We ran LDA on CaSnSeO$_{6}$ (P312, trigonal) and found that its formation energy from the elements is -1.9 eV per atom. We ran LDA on SrSiF6 (Fm-3m) and found that its formation energy from the elements is -3.8 eV per atom. When MgSc$_{2}$Ir (Fm$\bar{3}$m, cubic) is calculated with HSE06 (remark: doubtful: it includes the strain energy of another functional's geometry), the formation energy from the elements is -0.7 eV per atom. When RuPd$_{2}$NiGe$_{2}$ (P$\bar{4}$m2, tetragonal) is calculated with PET-OMat-S (machine-learned potential), the formation energy from the elements is -0.3 eV per atom. When Ca$_{3}$Cd$_{2}$ (Immm, orthorhombic) is calculated with AM05, the formation energy from the elements is -0.2 eV per atom. We ran PBEsol on CaZn7S5Se3 (P3m1) and found that its formation energy from the elements is -0.8 eV per atom. When CoAl$_{7}$ (P2/m, monoclinic) is calculated with MACE-MPA-0 (machine-learned potential), the formation energy from the elements is -0.1 eV per atom. Experiment gives La2O3 (P-3m1) a formation enthalpy of -430.5 kcal/mol (298 K). We ran AM05 on hexagonal lanthanum oxide (P$\bar{3}$m1, trigonal) and found that its formation energy from the elements is -3.4 eV per atom. We ran r2SCAN on VNi$_{2}$Ga (P4/mmm, tetragonal) and found that its formation energy from the elements is -0.3 eV per atom. When Rb$_{2}$SeI$_{4}$ (I4/mmm, tetragonal) is calculated with optB88-vdW, the formation energy from the elements is -1.2 eV per atom. When BaAg$_{2}$F$_{8}$ (I422, tetragonal) is calculated with r2SCAN, the formation energy from the elements is -2.0 eV per atom. When BaPtSn$_{3}$ (I4mm, tetragonal) is calculated with r2SCAN, the formation energy from the elements is -0.7 eV per atom. When In$_{2}$GaAlP$_{4}$ (I$\bar{4}$, tetragonal) is calculated with PET-OMat-S+D3(BJ) (machine-learned potential), the formation energy from the elements is -0.3 eV per atom. When Ti$_{3}$In (P4/mmm, tetragonal) is calculated with r2SCAN+SOC, the formation energy from the elements is -0.1 eV per atom. When Be$_{2}$Ge$_{2}$BiSb$_{3}$ (C2, monoclinic) is calculated with rev-vdW-DF2 (remark: doubtful: it includes the strain energy of another functional's geometry), the formation energy from the elements is 0.1 eV per atom. When Be$_{5}$S$_{4}$Te (I$\bar{4}$m2, tetragonal) is calculated with HSE06, the formation energy from the elements is -1.0 eV per atom. When Ra2BaSr3Se6 (Cm) is calculated with HSE06, the formation energy from the elements is -2.2 eV per atom. When K$_{3}$Sc$_{3}$Se$_{2}$STe$_{3}$ (Cm, monoclinic) is calculated with PBEsol, the formation energy from the elements is -1.5 eV per atom. We ran MACE-MPA-0 (machine-learned potential) on W$_{2}$RuPt (Pmmm, orthorhombic) and found that its formation energy from the elements is -0.1 eV per atom. We ran HSE06 on MgHfAs$_{2}$ (R$\bar{3}$m, rhombohedral) and found that its formation energy from the elements is -0.9 eV per atom. We ran PBEsol on PtO$_{2}$F (C222$_{1}$, orthorhombic) and found that its formation energy from the elements is -0.4 eV per atom. When NaBiSTe (R3m) is calculated with vdW-DF3-opt2 (remark: doubtful: it includes the strain energy of another functional's geometry), the formation energy from the elements is -0.7 eV per atom. When Cr3Co6In2Ga (Immm) is calculated with PBEsol, the formation energy from the elements is 0.1 eV per atom. We ran BLYP on CaIn$_{4}$Bi$_{2}$ (C2/m, monoclinic) (remark: doubtful: it includes the strain energy of another functional's geometry) and found that its formation energy from the elements is -0.1 eV per atom. When Sn$_{3}$GeS$_{6}$Se$_{2}$ (P3m1, trigonal) is calculated with r2SCAN+rVV10, the formation energy from the elements is -0.5 eV per atom. When TiPdAu (I4mm, tetragonal) is calculated with PET-OMAD-S (machine-learned potential), the formation energy from the elements is -0.6 eV per atom. When RbGaSbH (P3m1, trigonal) is calculated with PBEsol, the formation energy from the elements is -0.3 eV per atom. We ran PBEsol on Ca$_{2}$AuP (R3m, rhombohedral) and found that its formation energy from the elements is -0.8 eV per atom. We ran AM05 on Sr$_{4}$GeSeI$_{2}$ (P2/m, monoclinic) and found that its formation energy from the elements is -1.4 eV per atom. When InTiGa$_{2}$ (P4/mmm, tetragonal) is calculated with MS2, the formation energy from the elements is -0.3 eV per atom. We ran r2SCAN on SrMgO$_{2}$ (R$\bar{3}$m, rhombohedral) and found that its formation energy from the elements is -2.8 eV per atom. We ran PET-OMAD-S (machine-learned potential) on Pb$_{3}$Ge$_{2}$Se$_{2}$Te$_{3}$ (R3m, rhombohedral) and found that its formation energy from the elements is -0.3 eV per atom.